Simulation summary

Within LDA, cubic perovskite NdCoO3 (space group Pm-3m) (remark: doubtful) is found to have a net magnetization of 0.67 μ_B/atom.